First-principles data

## Sc2RuIr in P4/mmm, #123
LDA (VWN) results
remark: doubtful: it includes the strain energy of another functional's geometry
excess enthalpy over a mechanical mixture of Pm-3m ScIr and Pm-3m ScRu: -41.10 meV per atom